MnP-type NiSi (111) twin boundary with Ti in place of Si, 0.88 at/nm² of solute / r²SCAN (remark: not checked against measurements) / segregation energy from the same sort of site in bulk NiSi (negative if bound) (most stable site): -0.43 eV